{"formula": "Cd5S3Se2", "sg": "Cm", "xc": "DFT (r2SCAN)", "effective mass of electrons [m_e]": 0.12}
{"formula": "InGaS₂", "sg": "P3m1", "xc": "r2SCAN+D3(BJ)", "effective mass of electrons [m_e]": 0.20}
{"formula": "germanium dioxide", "sg": "P2₁3", "xc": "DFT-LDA", "effective mass of electrons [m_e]": 0.45}
{"formula": "GaIn₃O₆", "sg": "R3", "xc": "DFT (r2SCAN)", "effective mass of electrons [m_e]": 0.20}
{"formula": "zirconium silicate", "sg": "P4/nbm", "xc": "DFT (PBE)", "remark": "doubtful", "effective mass of electrons [m_e]": 2.07}
{"formula": "Hf₂SiN₄", "sg": "Pm", "xc": "DFT (PBEsol)", "effective mass of electrons [m_e]": 0.49}
{"formula": "Cs2SeBr3I3", "sg": "R3m", "xc": "DFT (PBEsol)", "remark": "doubtful", "effective mass of electrons [m_e]": 0.31}
{"formula": "ZrSiC2", "sg": "P63mc", "xc": "AM05", "effective mass of electrons [m_e]": 0.45}
{"formula": "GeSi₃O₈", "sg": "P2/m", "case": "(001) biaxial strain, ε = +1%", "xc": "DFT (PBE)", "effective mass of electrons [m_e]": 0.42}
{"formula": "HgZn₂S₂Se", "sg": "P3m1", "xc": "DFT-LDA", "effective mass of electrons [m_e]": 0.07}
{"formula": "beta-bismuth arsenate", "case": "(001) biaxial strain, ε = +2%", "xc": "AM05", "effective mass of electrons [m_e]": 0.54}
{"formula": "TiWO5", "sg": "I4mm", "xc": "DFT (PBEsol)", "remark": "doubtful", "effective mass of electrons [m_e]": 0.37}
{"formula": "ScInC₃N₆", "sg": "R3c", "xc": "DFT-LDA", "effective mass of electrons [m_e]": 1.01}
{"formula": "Rb₂Ag₂SiGeO₆", "sg": "C2", "xc": "DFT (r2SCAN)", "effective mass of electrons [m_e]": 0.41}
{"formula": "Pb2HfTiO6", "sg": "P4mm", "xc": "DFT (PBE)", "remark": "doubtful", "effective mass of electrons [m_e]": 0.93}
{"formula": "moissanite-6H (silicon carbide)", "case": "(0001) biaxial strain, ε = +0.5%", "xc": "GFN1-xTB (tight binding)", "effective mass of electrons [m_e]": 0.61, "experiment": "unstrained SiC (6H, P63mc): electron mass 0.61 m_e"}
{"formula": "Mg2Zn3O5", "sg": "I-4m2", "xc": "DFT (PBE)", "effective mass of electrons [m_e]": 0.24}
{"formula": "alpha-silicon nitride", "case": "+1% (0001) biaxial strain, out-of-plane dimension fixed", "xc": "DFT (PBE)", "effective mass of electrons [m_e]": 0.57, "experiment": "Si3N4 (amorphous): electron mass 0.5 m_e (film, approximate value)"}
{"formula": "SnGeO₄", "sg": "Pmn2₁", "case": "(010) biaxial strain, ε = +2%", "xc": "DFT (PBE)", "effective mass of electrons [m_e]": 0.16}
{"formula": "SrPbO3", "sg": "Imma", "xc": "DFT (PBE)", "effective mass of electrons [m_e]": 0.44}
{"formula": "GaAl₂P₂Sb", "sg": "Imm2", "xc": "WC", "effective mass of electrons [m_e]": 0.16}
{"formula": "MgZn₃O₄", "sg": "P3m1", "case": "(0001) biaxial strain, ε = -1.5%", "xc": "PBE+D4", "effective mass of electrons [m_e]": 0.20}
{"formula": "Ba3ZrTi2O9", "sg": "P-3m1", "case": "+3% shear strain between [0001] and [1-100]", "xc": "DFT (PBEsol)", "effective mass of electrons [m_e]": 0.60}
{"formula": "GeTiO₄", "sg": "Pmn2₁", "case": "in the GeSiO₄ lattice", "xc": "GLLB-SC", "effective mass of electrons [m_e]": 1.19}